First-principles data

When Mg2Cd2HgTe5 (space group Imm2) is calculated with DFT (r2SCAN), the reciprocal of the direction-averaged inverse hole effective mass is 0.283 m_e.
When substitutional Ag on the Ca site (Ag_Ca) in calcium pyrotantalate (Ca2Ta2O7) (space group Fd-3m, cubic) (1 in 8) is calculated with DD-RSH-CAM (remark: doubtful), the calculated largest energy gap near the Fermi level is 3.031 eV.